According to GGA-PBEsol, B₃AlN₂P₂ in P3m1 has an elastic stiffness coefficient c13 of 56.95 GPa, an elastic stiffness coefficient c33 of 520.8 GPa, an elastic stiffness coefficient c44 of 98.20 GPa, a VRH Poisson's ratio of 0.239, a polycrystalline longitudinal elastic wave velocity vl of 10.75 km s⁻¹ and an aggregate shear-wave velocity VS of 6.294 km s⁻¹.
According to HSE06@PBE, AlInGa₂O₆ in P-3m1 (+0.75% biaxial strain in the (10-10) plane) has a calculated Eg (direct) of 3.508 eV.
At the GGA-PBEsol level, NbMnCoIn in F-43m (remark: without LO-TO splitting) shows a highest-frequency Γ mode without LO–TO splitting of 249 1/cm.
At the r²SCAN level, BaAl₂HfO₆ in P4/mmm shows an average electron effective mass of 0.58 m_e.
According to GGA-PBE, GaAl3N4 in Pm (Pm order with 42% unlike pairs) has an energy difference ΔE with respect to the Pmc21 arrangement having 42% dissimilar-atom pairs of 0.891 meV per atom.
According to PBE+U, Li₂TlVO₄ in P2/c has a volume per atom of 11.1 A^3/atom.
At the GGA-PBE level, a two-dimensional crystal of InGaSe₂ (remark: doubtful) shows an E_vac − E_CBM of 4.57 eV.
At the HSE level, KLaSn₂O₆ in I-42m shows a calculated bandgap energy of 3.37 eV.